Compound  Symmetry  Theory  Largest lasting moment of a d shell in the paramagnet [μB]  Largest instantaneous moment of a d shell [μB]  Mass enhancement of the quasiparticles
hexagonal Co7Ru  P-6m2, no. 187  PBEsol+DMFT  0.869  1.656  2.014